Simulation summary

Ge, V_Ge-Bi_Ge, experimental lattice parameters, q = 0, S = 1/2, approximately Cs symmetry | PBEsol on HSE06 geometries (remark: probably depends on the cell's size; sensitive to the k-mesh) | total net spin on bismuth atoms 0.01 electrons | total net spin on germanium atoms 0.99 electrons
Si, Zn_Si-Bi_Si, Q = 0, S = 1/2, point group ~Cs | HSE06 (remark: probably depends on the cell's size) | total net spin on bismuth atoms 0.01 electrons | total net spin on silicon atoms 0.88 electrons | total net spin on zinc atoms 0.12 electrons